{"compound": "rhombohedral Ca4Sn3GeN8", "space_group": "R-3m", "method": "r²SCAN with spin–orbit coupling", "SOC-corrected r2SCAN band gap [eV]": 1.87}
{"compound": "orthorhombic YMoN3", "space_group": "Pmc21", "method": "r²SCAN with spin–orbit coupling", "SOC-corrected r2SCAN band gap [eV]": 1.25}